Computed values

Within DFT-r2SCAN, Sc2Mo2BC2 [P1] is found to have an average distance d_avg from B to the 2 nearest atoms of 2.111 Å.